Relaxed structures from a DFT study of interstitial H near the interface of SiO2 on relaxed Si0.75Ge0.25(001)

They can include metastable forms and reference structures, such as a clean host or a free molecule. Learned potentials proposed many of the starting structures, and made any amorphous part.

A periodic cell (Ge24H5O72Si112, charge +1), relaxed in r2SCAN:
213
Lattice="10.9898 0 0 0 10.9898 0 0.0872 0.6446 30.3031" pbc="T T T"
H 2.734 8.347 0.023
O 10.628 5.264 0.149
O 10.892 0.407 0.283
O 5.266 9.137 0.433
O 3.493 10.964 0.382
Ge 6.587 1.216 0.526
Ge 1.716 7.33 0.518
Si 4.666 4.709 0.686
Si 6.544 6.271 0.702
Si 9.849 10.218 0.746
Si 0.943 1.556 0.817
Si 9.489 4.377 0.886
Si 5.753 8.236 1.715
Si 2.718 0.413 1.791
Si 5.568 2.912 1.919
Si 2.856 5.71 1.872
Si 0.103 8.531 1.881
Si 8.186 0.213 2.029
Si 10.807 2.978 2.184
Si 8.182 5.678 2.246
Si 4.19 7.104 3.226
Si 1.523 9.832 3.226
Si 4.128 1.622 3.26
Si 1.43 4.341 3.25
Si 9.658 7.203 3.264
Si 6.923 9.681 3.261
Si 6.894 4.172 3.446
Si 9.521 1.546 3.463
Ge 5.482 0.12 4.596
Ge 0.059 5.78 4.593
Si 2.843 8.459 4.635
Ge 0.043 0.13 4.662
Si 2.791 2.989 4.658
Ge 5.478 5.654 4.678
Si 8.319 8.469 4.711
Si 8.216 2.867 4.847
Si 9.45 4.54 5.889
Ge 1.476 1.532 6.044
Si 4.123 4.297 6.106
Ge 1.448 7.104 6.077
Ge 6.905 7.075 6.063
Si 4.155 9.778 6.074
Si 9.669 9.782 6.117
Ge 6.838 1.476 6.153
H 10.53 3.849 6.831
Si 5.519 8.445 7.45
Si 5.482 2.922 7.482
Si 2.789 5.673 7.463
Si 8.244 5.719 7.504
Si 0.043 8.437 7.485
Si 2.827 11.135 7.466
Si 8.295 11.123 7.483
Si 0.26 2.722 7.697
Si 4.145 1.549 8.846
Si 6.915 4.261 8.817
Si 4.153 7.064 8.806
Si 9.658 7.062 8.834
Si 1.446 9.779 8.834
Si 6.921 9.763 8.825
Si 9.617 1.518 8.87
Si 1.496 4.306 8.898
Si 2.843 2.929 10.242
Si 8.305 2.94 10.207
Ge 10.998 5.633 10.213
Ge 5.518 5.656 10.183
Si 2.817 8.42 10.204
Si 8.281 8.425 10.191
Ge 0.061 11.141 10.24
Ge 5.545 11.153 10.212
Ge 6.949 1.579 11.635
Si 4.17 4.292 11.618
Si 9.641 4.259 11.629
Ge 1.438 7.02 11.602
Ge 6.911 7.058 11.602
Si 4.17 9.772 11.598
Si 9.624 9.76 11.583
Ge 1.455 1.594 11.651
Si 10.974 8.381 12.914
Si 0.044 2.96 13.035
Si 5.562 2.998 12.992
Si 2.786 5.601 13.006
Si 8.278 5.647 12.958
Si 5.503 8.413 12.995
Si 8.332 11.146 12.99
Si 2.862 11.164 12.971
Si 1.379 9.771 14.159
Si 4.256 1.585 14.317
Si 4.084 7.038 14.329
Si 9.654 6.969 14.306
Si 6.968 9.733 14.305
Si 9.658 1.584 14.354
Si 6.884 4.401 14.386
Si 1.442 4.263 14.454
Si 2.647 8.41 15.582
Si 8.292 3.015 15.653
Si 8.336 8.366 15.663
Ge 0.078 11.129 15.651
Ge 5.677 11.162 15.677
Si 2.828 2.816 15.762
Ge 0.06 5.712 15.835
Ge 5.468 5.804 15.811
Ge 3.749 10.136 16.725
Si 2.011 0.811 16.859
Si 10.115 9.331 16.864
Si 7.107 1.575 17.02
Si 0.878 7.694 16.983
Si 4.2 4.228 17.096
Ge 9.749 4.127 17.209
Si 6.887 7.246 17.163
H 10.758 3.06 17.651
O 8.361 0.953 17.906
O 7.526 6.107 18.125
O 3.26 5.073 18.189
O 6.314 8.392 18.199
H 3.941 9.732 18.174
Si 5.463 2.616 18.293
O 9.721 9.754 18.412
O 1.837 0.668 18.519
O 1.11 7.595 18.629
O 4.336 1.492 18.703
Si 8.727 5.415 18.953
Si 8.832 10.933 19.078
O 0.853 5.109 19.314
Si 2.889 1.506 19.432
O 2.227 2.958 19.378
Si 2.348 4.534 19.421
O 9.748 6.588 19.446
O 6.092 3.136 19.69
Si 0.36 6.609 19.675
Si 6.452 9.067 19.672
O 7.465 10.318 19.686
O 9.713 0.716 20.208
O 4.997 9.591 20.186
O 8.07 4.736 20.275
Si 6.612 4.215 20.757
O 5.525 5.408 20.832
O 6.99 8.001 20.781
O 2.958 4.917 20.855
O 3.783 7.384 20.878
O 3.117 1.071 20.956
O 0.754 6.922 21.2
Si 4.102 5.893 21.408
Si 4.18 8.862 21.394
Si 10.243 11.298 21.691
O 2.854 9.652 21.843
O 9.916 9.723 21.833
O 0.836 0.473 21.97
Si 2.421 11.194 22.123
O 6.747 3.461 22.166
Si 6.727 8.034 22.388
O 5.25 8.686 22.622
O 9.423 1.13 22.81
Si 0.427 6.644 22.755
O 4.038 5.852 23.016
O 6.842 6.534 22.952
O 10.921 5.148 23.131
O 10.103 7.49 23.122
Si 9.432 8.933 23.147
O 7.822 8.918 23.167
O 2.973 0.591 23.589
O 1.741 6.992 23.642
Si 6.33 3.096 23.679
O 4.969 2.249 23.759
Si 9.04 1.832 24.214
Si 3.094 6.326 24.244
O 7.473 2.152 24.287
O 9.893 3.173 24.361
Si 10.028 4.76 24.431
Si 7.036 5.873 24.417
O 6.196 4.489 24.504
O 9.943 9.592 24.495
Si 3.916 1.391 24.63
O 8.594 5.495 24.555
O 2.773 5.028 25.135
O 3.887 7.4 25.156
O 2.99 2.431 25.444
O 9.348 0.913 25.499
O 6.49 6.945 25.515
O 4.645 11.426 25.732
O 10.828 5.157 25.775
Si 10.071 10.503 25.781
O 0.665 10.709 26.023
Si 3.136 3.858 26.169
Si 5.12 7.517 26.204
O 5.215 9.056 26.703
O 4.59 4.04 26.855
Si 4.482 10.465 27.038
O 9.409 9.787 27.08
O 2.902 10.252 27.311
O 2.142 3.902 27.418
Si 10.561 5.117 27.356
Si 1.43 10.868 27.433
O 4.852 6.59 27.507
O 9.065 5.646 27.704
O 1.377 1.427 27.839
O 10.701 3.605 27.97
Si 5.121 5.063 27.982
O 0.645 6.144 28.028
O 6.689 4.698 28.127
Si 1.175 2.955 28.267
O 5.057 11.1 28.439
Si 10.039 9.524 28.54
O 0.608 10.004 28.534
Si 7.933 5.432 28.828
O 10.063 7.984 28.99
O 4.41 4.902 29.435
Si 0.292 6.973 29.373
O 7.363 6.816 29.503
H 7.392 2.403 29.607
O 9.218 10.345 29.667
O 1.55 3.06 29.834
O 8.55 4.489 30.017
Si 5.05 11.231 30.07

A periodic cell (Ge24H5O72Si112, charge +1), relaxed in r2SCAN:
213
Lattice="10.9898 0 0 0 10.9898 0 0.0872 0.6446 30.3031" pbc="T T T"
H 2.754 8.344 0.026
O 10.658 5.251 0.14
O 10.929 0.371 0.299
O 5.295 9.13 0.426
O 3.525 10.96 0.369
Ge 6.625 1.205 0.522
Ge 1.745 7.317 0.52
Si 4.702 4.703 0.688
Si 6.579 6.264 0.702
Si 0.966 1.539 0.818
Si 9.878 10.189 0.764
Si 9.519 4.363 0.878
Si 5.782 8.229 1.709
Si 2.752 0.404 1.78
Si 5.616 2.906 1.915
Si 2.888 5.699 1.872
Si 0.129 8.493 1.9
Si 8.217 0.203 2.033
Si 10.835 2.966 2.181
Si 8.215 5.66 2.242
Si 4.172 1.609 3.242
Si 1.46 4.335 3.249
Si 4.223 7.099 3.222
Si 1.556 9.821 3.212
Si 9.706 7.141 3.291
Si 6.956 9.665 3.257
Si 9.537 1.546 3.467
Si 6.938 4.158 3.453
Ge 0.082 0.133 4.639
Ge 5.514 0.111 4.585
Si 2.833 2.973 4.629
Si 2.872 8.456 4.626
Ge 5.514 5.646 4.67
Ge 0.068 5.698 4.651
Si 8.348 8.431 4.692
Si 8.287 2.906 4.865
Ge 1.484 1.565 6.023
Ge 1.475 7.091 6.049
Ge 6.875 1.496 6.112
Si 4.143 4.295 6.091
Si 9.687 4.321 6.101
Ge 6.958 7.039 6.066
Si 4.178 9.782 6.062
Si 9.707 9.755 6.072
Si 2.832 0.164 7.439
Si 0.124 2.975 7.4
Si 5.55 8.435 7.43
Si 8.292 11.081 7.416
Si 5.5 2.914 7.465
Si 2.805 5.678 7.453
Si 8.331 5.674 7.476
Si 0.069 8.423 7.466
Si 9.901 1.344 8.569
Si 4.142 1.564 8.825
Si 1.453 4.3 8.821
Si 6.886 4.325 8.785
Si 4.162 7.079 8.789
Si 9.661 7.072 8.823
Si 1.486 9.761 8.807
Si 6.932 9.766 8.816
H 9.012 2.231 9.539
Si 2.817 2.956 10.187
Ge 0.029 5.655 10.183
Ge 5.5 5.691 10.185
Si 2.836 8.422 10.195
Si 8.288 8.435 10.18
Ge 0.113 11.117 10.222
Ge 5.537 11.163 10.185
Si 8.091 3.164 10.429
Ge 1.462 1.623 11.625
Si 4.143 4.305 11.591
Ge 1.441 7.037 11.595
Ge 6.91 7.082 11.598
Si 4.173 9.789 11.592
Si 9.622 9.784 11.56
Ge 6.889 1.561 11.685
Si 9.676 4.341 11.673
Si 10.973 8.407 12.9
Si 0.048 2.969 13.036
Si 5.518 3.028 13.005
Si 2.783 5.619 13
Si 8.269 5.696 12.985
Si 5.503 8.434 12.994
Si 2.857 11.187 12.959
Si 8.343 11.161 12.993
Si 1.379 9.792 14.149
Si 4.235 1.601 14.329
Si 9.66 7.011 14.316
Si 4.084 7.053 14.325
Si 6.969 9.751 14.306
Si 9.658 1.604 14.358
Si 6.874 4.418 14.387
Si 1.444 4.282 14.454
Si 2.646 8.429 15.573
Ge 0.081 11.144 15.649
Si 8.287 3.033 15.653
Si 8.337 8.394 15.672
Ge 5.677 11.183 15.675
Si 2.818 2.835 15.774
Ge 0.061 5.733 15.831
Ge 5.464 5.822 15.815
Ge 3.75 10.151 16.722
Si 2.01 0.826 16.864
Si 10.119 9.35 16.87
Si 7.11 1.588 17.023
Si 0.883 7.711 16.983
Si 4.201 4.243 17.104
Ge 9.749 4.148 17.204
Si 6.888 7.262 17.164
H 10.761 3.08 17.636
O 8.363 0.965 17.91
O 7.532 6.125 18.123
O 3.265 5.084 18.2
O 6.313 8.407 18.197
H 3.943 9.743 18.17
Si 5.466 2.627 18.296
O 9.732 9.773 18.418
O 1.838 0.677 18.523
O 1.116 7.608 18.627
O 4.335 1.505 18.7
Si 8.732 5.433 18.954
Si 8.835 10.948 19.085
O 0.857 5.123 19.319
Si 2.891 1.515 19.436
O 2.226 2.967 19.383
Si 2.35 4.543 19.43
O 9.755 6.604 19.445
O 6.102 3.138 19.692
Si 0.366 6.624 19.677
Si 6.454 9.076 19.672
O 7.468 10.327 19.686
O 9.714 0.728 20.217
O 4.999 9.598 20.187
O 8.076 4.747 20.27
Si 6.623 4.216 20.762
O 5.53 5.402 20.837
O 6.994 8.004 20.774
O 2.96 4.922 20.865
O 3.793 7.385 20.878
O 3.127 1.075 20.956
O 0.763 6.941 21.2
Si 4.109 5.895 21.414
Si 4.186 8.864 21.395
Si 10.252 11.304 21.697
O 2.861 9.655 21.843
O 9.929 9.728 21.834
O 0.847 0.481 21.968
Si 2.431 11.198 22.125
O 6.774 3.457 22.165
Si 6.735 8.035 22.383
O 5.259 8.687 22.621
O 9.434 1.13 22.82
Si 0.44 6.656 22.757
O 6.856 6.534 22.944
O 4.05 5.857 23.022
O 10.935 5.157 23.121
O 10.118 7.5 23.13
Si 9.44 8.94 23.148
O 7.83 8.921 23.157
O 2.988 0.594 23.587
O 1.756 6.999 23.642
O 4.995 2.239 23.748
Si 6.353 3.094 23.679
Si 9.064 1.838 24.225
O 7.497 2.161 24.3
Si 3.106 6.331 24.251
O 9.921 3.177 24.352
Si 10.046 4.765 24.424
Si 7.05 5.872 24.41
O 6.207 4.49 24.495
O 8.608 5.492 24.545
O 9.932 9.604 24.499
Si 3.938 1.392 24.627
O 2.783 5.035 25.142
O 3.902 7.404 25.16
O 3.017 2.441 25.433
O 9.382 0.927 25.512
O 6.507 6.946 25.506
O 4.664 11.427 25.728
O 10.848 5.167 25.765
Si 10.087 10.505 25.79
O 0.687 10.684 26.017
Si 3.159 3.862 26.17
Si 5.141 7.519 26.204
O 5.242 9.059 26.695
O 4.614 4.048 26.849
Si 4.508 10.466 27.034
O 9.427 9.794 27.091
Si 10.586 5.117 27.347
O 2.927 10.25 27.308
O 2.17 3.892 27.422
Si 1.452 10.857 27.427
O 4.878 6.593 27.508
O 9.091 5.647 27.695
O 1.389 1.419 27.817
O 10.722 3.6 27.949
Si 5.149 5.065 27.981
O 0.676 6.136 28.02
O 6.717 4.698 28.116
Si 1.191 2.945 28.258
O 5.088 11.098 28.432
Si 10.066 9.516 28.545
O 0.634 9.998 28.532
Si 7.962 5.428 28.822
O 10.095 7.972 28.98
O 4.444 4.9 29.435
Si 0.324 6.963 29.369
O 7.393 6.81 29.5
H 7.439 2.383 29.603
O 9.247 10.323 29.682
O 1.557 3.039 29.825
O 8.581 4.481 30.005
Si 5.084 11.226 30.065

A periodic cell (Ge24H5O72Si112, charge +1), relaxed in r2SCAN:
213
Lattice="10.9898 0 0 0 10.9898 0 0.0872 0.6446 30.3031" pbc="T T T"
H 2.721 8.372 0.031
O 10.64 5.261 0.141
O 10.899 0.392 0.296
O 5.259 9.145 0.429
O 3.488 10.977 0.371
Ge 6.585 1.228 0.526
Ge 1.715 7.342 0.525
Si 4.678 4.716 0.682
Si 6.555 6.277 0.693
Si 0.933 1.56 0.821
Si 9.847 10.214 0.764
Si 9.492 4.384 0.878
Si 5.757 8.24 1.704
Si 2.719 0.423 1.785
Si 5.574 2.924 1.929
Si 2.865 5.717 1.865
Si 0.095 8.517 1.909
Si 8.184 0.236 2.033
Si 10.795 2.985 2.19
Si 8.19 5.689 2.242
Si 1.438 4.349 3.231
Si 4.196 7.115 3.219
Si 6.936 9.677 3.24
Si 1.519 9.846 3.219
Si 4.13 1.623 3.252
Si 9.676 7.168 3.303
Si 6.915 4.178 3.446
Si 9.501 1.57 3.482
Ge 5.492 0.116 4.567
Si 2.769 2.979 4.64
Ge 0.049 5.707 4.636
Si 2.843 8.474 4.628
Ge 0.047 0.159 4.665
Ge 5.489 5.667 4.674
Si 8.33 8.486 4.707
Si 8.243 2.943 4.89
Ge 1.431 7.122 6.038
Ge 6.821 1.495 6.099
Ge 1.405 1.608 6.069
Si 4.083 4.323 6.068
Si 9.674 4.365 6.097
Ge 6.922 7.094 6.051
Si 4.139 9.814 6.052
Si 9.658 9.823 6.116
Si 2.794 0.188 7.441
Si 5.401 2.922 7.437
Si 2.755 5.697 7.442
Si 8.328 5.775 7.444
Si 5.524 8.478 7.426
Si 8.288 0.195 7.497
Si 11.003 2.97 7.482
Si 0.041 8.46 7.471
H 8.103 3.087 7.689
Si 7.202 4.01 8.538
Si 4.183 7.048 8.74
Si 4.12 1.556 8.836
Si 1.429 4.297 8.811
Si 9.666 7.094 8.835
Si 1.48 9.763 8.806
Si 6.927 9.787 8.807
Si 9.684 1.552 8.85
Si 2.792 2.945 10.186
Ge 11.006 5.64 10.192
Ge 5.511 5.676 10.192
Si 2.849 8.398 10.204
Si 8.293 8.457 10.18
Ge 0.087 11.135 10.212
Ge 5.55 11.173 10.195
Si 8.372 2.885 10.3
Ge 1.467 1.586 11.629
Si 4.166 4.259 11.571
Si 9.676 4.275 11.649
Ge 1.45 7.01 11.584
Ge 6.958 7.047 11.575
Si 4.196 9.769 11.576
Si 9.65 9.772 11.567
Ge 6.95 1.562 11.659
Si 10.986 8.38 12.903
Si 0.07 2.951 13.038
Si 5.556 2.994 12.988
Si 2.802 5.602 12.992
Si 8.3 5.649 12.972
Si 5.515 8.406 12.984
Si 8.353 11.135 12.997
Si 2.876 11.161 12.955
Si 1.398 9.764 14.144
Si 4.267 1.571 14.312
Si 4.104 7.027 14.317
Si 9.681 6.969 14.308
Si 7.002 9.708 14.302
Si 9.678 1.579 14.354
Si 6.889 4.396 14.377
Si 1.472 4.246 14.453
Si 8.303 3.008 15.646
Si 2.663 8.403 15.57
Ge 0.1 11.118 15.646
Si 8.361 8.352 15.674
Ge 5.694 11.146 15.665
Si 2.85 2.801 15.766
Ge 0.083 5.701 15.831
Ge 5.483 5.797 15.81
Ge 3.769 10.122 16.72
Si 2.032 0.797 16.861
Si 10.138 9.324 16.869
Si 7.126 1.562 17.012
Si 0.899 7.683 16.98
Si 4.217 4.221 17.095
Ge 9.76 4.119 17.206
Si 6.902 7.236 17.165
H 10.764 3.047 17.646
O 8.379 0.943 17.9
O 7.532 6.093 18.127
O 3.273 5.063 18.184
O 6.327 8.383 18.196
H 3.963 9.715 18.168
Si 5.482 2.607 18.291
O 9.746 9.752 18.415
O 1.858 0.654 18.52
O 1.131 7.586 18.625
O 4.353 1.488 18.704
Si 8.74 5.409 18.954
Si 8.848 10.928 19.078
O 0.864 5.101 19.308
Si 2.905 1.499 19.433
O 2.237 2.949 19.37
Si 2.358 4.525 19.416
O 9.763 6.586 19.433
O 6.125 3.13 19.68
Si 0.374 6.602 19.67
Si 6.463 9.06 19.669
O 7.478 10.31 19.677
O 9.72 0.715 20.21
O 5.007 9.585 20.18
O 8.087 4.736 20.281
Si 6.627 4.21 20.757
O 2.968 4.91 20.85
O 5.533 5.397 20.824
O 6.999 7.994 20.778
O 3.794 7.377 20.873
O 3.134 1.07 20.957
O 0.763 6.916 21.195
Si 4.112 5.885 21.404
Si 4.189 8.857 21.388
Si 10.254 11.302 21.694
O 2.864 9.649 21.835
O 9.924 9.729 21.841
O 0.849 0.474 21.962
Si 2.433 11.191 22.122
O 6.754 3.454 22.164
Si 6.734 8.029 22.385
O 5.258 8.684 22.616
O 9.441 1.141 22.812
Si 0.434 6.641 22.751
O 6.844 6.529 22.948
O 4.046 5.844 23.012
O 10.923 5.146 23.124
O 10.115 7.493 23.118
O 7.828 8.912 23.162
Si 9.438 8.932 23.151
O 2.982 0.586 23.587
O 1.75 6.986 23.634
Si 6.338 3.093 23.68
O 4.976 2.245 23.758
Si 9.051 1.836 24.219
Si 3.101 6.321 24.241
O 7.482 2.151 24.285
O 9.899 3.178 24.371
Si 10.034 4.766 24.431
Si 7.04 5.872 24.416
O 6.203 4.487 24.502
O 9.934 9.586 24.507
Si 3.922 1.389 24.631
O 8.599 5.5 24.551
O 2.78 5.026 25.134
O 3.893 7.401 25.147
O 2.993 2.431 25.439
O 9.357 0.914 25.501
O 6.493 6.947 25.51
O 4.649 11.425 25.732
O 10.838 5.176 25.768
Si 10.071 10.502 25.79
O 0.667 10.698 26.025
Si 3.142 3.856 26.17
Si 5.122 7.518 26.202
O 5.214 9.056 26.702
O 4.597 4.035 26.852
Si 4.484 10.467 27.04
O 9.406 9.798 27.093
Si 10.568 5.133 27.349
O 2.903 10.259 27.314
O 2.149 3.9 27.419
Si 1.429 10.87 27.436
O 4.849 6.587 27.499
O 9.073 5.662 27.693
O 1.367 1.431 27.831
O 10.702 3.616 27.953
Si 5.129 5.062 27.977
O 0.655 6.155 28.023
O 6.7 4.707 28.108
Si 1.17 2.96 28.262
O 5.062 11.105 28.436
O 0.608 10.01 28.539
Si 10.04 9.528 28.55
Si 7.94 5.444 28.817
O 10.067 7.986 28.99
O 4.425 4.9 29.432
Si 0.301 6.979 29.373
O 7.365 6.826 29.489
H 7.386 2.418 29.605
O 9.219 10.34 29.683
O 1.53 3.062 29.832
O 8.555 4.502 30.005
Si 5.049 11.241 30.069

A periodic cell (Ge24H5O72Si112, net moment 1 μB), relaxed in r2SCAN:
213
Lattice="10.9898 0 0 0 10.9898 0 0.0872 0.6446 30.3031" pbc="T T T"
H 2.712 8.333 0.023
O 10.613 5.235 0.126
O 10.892 0.363 0.286
O 5.262 9.113 0.414
O 3.484 10.942 0.366
Ge 6.583 1.2 0.537
Ge 1.707 7.309 0.535
Si 4.669 4.694 0.69
Si 6.547 6.253 0.705
Si 0.93 1.527 0.818
Si 9.842 10.184 0.767
Si 9.478 4.344 0.873
Si 5.745 8.218 1.709
Si 2.711 0.39 1.782
Si 5.567 2.898 1.927
Si 2.852 5.686 1.874
Si 0.087 8.487 1.908
Si 8.181 0.194 2.036
Si 10.79 2.951 2.175
Si 8.18 5.639 2.239
Si 4.119 1.596 3.247
Si 1.41 4.323 3.239
Si 4.186 7.09 3.221
Si 1.515 9.815 3.221
Si 9.663 7.124 3.289
Si 6.915 9.652 3.253
Si 9.499 1.534 3.473
Si 6.901 4.143 3.458
Ge 5.478 0.103 4.582
Si 2.755 2.953 4.621
Si 2.836 8.447 4.628
Ge 0.039 0.12 4.653
Ge 5.473 5.632 4.667
Ge 0.031 5.688 4.65
Si 8.31 8.419 4.684
Si 8.248 2.893 4.873
Ge 6.84 1.471 6.118
Ge 1.413 1.57 6.051
Si 4.069 4.28 6.057
Si 9.66 4.308 6.102
Ge 6.922 7.029 6.059
Ge 1.438 7.086 6.054
Si 9.654 9.739 6.073
Si 4.14 9.777 6.064
Si 2.788 0.164 7.436
Si 0.033 2.943 7.447
Si 5.432 2.91 7.414
Si 2.768 5.666 7.449
Si 5.521 8.425 7.426
Si 8.287 11.085 7.429
Si 8.296 5.659 7.461
Si 0.031 8.419 7.468
Si 9.651 1.496 8.72
Si 6.841 4.273 8.712
Si 4.116 1.555 8.816
Si 1.416 4.28 8.812
Si 4.143 7.062 8.784
Si 9.63 7.054 8.824
Si 1.428 9.787 8.813
Si 6.91 9.758 8.798
Si 8.055 2.691 9.879
Si 2.8 2.954 10.18
Ge 0.057 5.685 10.186
Ge 5.516 5.661 10.159
Si 2.819 8.439 10.177
Si 8.277 8.44 10.173
Ge 5.513 11.142 10.178
Ge 0.041 11.179 10.196
H 9.015 3.566 10.881
Ge 1.452 1.614 11.621
Ge 6.909 1.551 11.611
Si 4.147 4.301 11.575
Ge 1.462 7.058 11.595
Ge 6.916 7.064 11.581
Si 4.164 9.776 11.583
Si 9.632 9.786 11.55
Si 9.883 4.504 11.881
Si 10.983 8.42 12.896
Si 2.868 11.192 12.947
Si 5.564 3.028 12.95
Si 2.804 5.623 12.994
Si 8.282 5.727 13.013
Si 5.518 8.431 12.979
Si 8.352 11.175 12.963
Si 0.134 2.982 13.104
Si 1.389 9.805 14.148
Si 4.274 1.615 14.295
Si 9.67 1.614 14.344
Si 9.674 7.04 14.33
Si 4.101 7.059 14.32
Si 6.99 9.762 14.287
Si 6.887 4.415 14.372
Si 1.509 4.294 14.497
Si 8.299 3.036 15.645
Si 2.657 8.436 15.567
Ge 0.097 11.164 15.649
Si 8.359 8.429 15.685
Ge 5.693 11.189 15.653
Si 2.889 2.844 15.786
Ge 0.081 5.747 15.835
Ge 5.487 5.829 15.807
Ge 3.768 10.16 16.705
Si 2.038 0.839 16.851
Si 10.141 9.375 16.881
Si 7.12 1.59 17.01
Si 0.896 7.726 16.985
Si 4.247 4.257 17.12
Ge 9.756 4.159 17.196
Si 6.906 7.276 17.153
H 10.761 3.091 17.645
O 8.365 0.968 17.914
O 7.541 6.145 18.131
O 3.284 5.088 18.208
O 6.314 8.413 18.195
H 3.963 9.761 18.156
Si 5.497 2.637 18.303
O 9.761 9.794 18.437
O 1.864 0.681 18.514
O 1.133 7.62 18.634
O 4.36 1.522 18.718
Si 8.742 5.442 18.949
Si 8.842 10.956 19.087
O 0.868 5.129 19.315
Si 2.907 1.522 19.43
O 2.231 2.97 19.387
Si 2.359 4.546 19.425
O 9.766 6.613 19.446
O 6.152 3.121 19.706
Si 0.378 6.631 19.67
Si 6.458 9.079 19.666
O 7.481 10.322 19.693
O 9.708 0.747 20.227
O 5.004 9.604 20.187
O 8.088 4.771 20.281
Si 6.643 4.218 20.766
O 5.53 5.389 20.84
O 6.984 8.001 20.773
O 2.958 4.923 20.867
O 3.802 7.384 20.876
O 3.129 1.079 20.954
O 0.768 6.94 21.199
Si 4.111 5.891 21.413
Si 4.186 8.867 21.387
Si 10.252 11.316 21.699
O 2.857 9.655 21.833
O 9.927 9.74 21.837
O 0.848 0.486 21.971
Si 2.432 11.2 22.117
O 6.79 3.47 22.179
Si 6.726 8.037 22.379
O 5.253 8.694 22.621
O 9.439 1.14 22.829
Si 0.435 6.658 22.751
O 6.84 6.539 22.949
O 4.045 5.857 23.021
O 10.925 5.162 23.123
O 10.113 7.505 23.12
O 7.823 8.923 23.149
Si 9.432 8.944 23.143
O 2.992 0.59 23.581
O 1.748 7.001 23.641
Si 6.352 3.099 23.686
O 4.994 2.243 23.752
Si 9.06 1.843 24.233
Si 3.097 6.331 24.248
O 7.492 2.16 24.308
O 9.907 3.188 24.364
Si 10.036 4.777 24.428
Si 7.039 5.879 24.415
O 6.203 4.493 24.505
O 8.598 5.505 24.544
O 9.91 9.6 24.502
Si 3.932 1.394 24.625
O 2.768 5.036 25.138
O 3.891 7.407 25.156
O 3.001 2.442 25.42
O 9.38 0.929 25.517
O 6.494 6.953 25.51
O 4.652 11.431 25.732
O 10.835 5.18 25.768
Si 10.073 10.501 25.792
O 0.674 10.668 26.012
Si 3.137 3.86 26.167
Si 5.124 7.521 26.207
O 5.223 9.06 26.696
O 4.591 4.045 26.845
Si 4.49 10.469 27.041
O 9.407 9.793 27.089
O 2.908 10.249 27.303
O 2.144 3.884 27.414
Si 10.564 5.121 27.351
Si 1.431 10.851 27.427
O 4.853 6.589 27.502
O 9.067 5.646 27.69
O 1.359 1.417 27.799
O 10.698 3.598 27.939
Si 5.127 5.06 27.979
O 0.656 6.135 28.025
O 6.696 4.698 28.093
Si 1.164 2.939 28.255
O 5.064 11.1 28.436
Si 10.042 9.512 28.548
O 0.612 9.994 28.529
Si 7.935 5.423 28.818
O 10.069 7.967 28.97
O 4.423 4.89 29.429
Si 0.295 6.957 29.378
O 7.36 6.801 29.495
H 7.381 2.38 29.608
O 9.217 10.317 29.677
O 1.528 3.025 29.82
O 8.547 4.464 29.988
Si 5.051 11.218 30.075
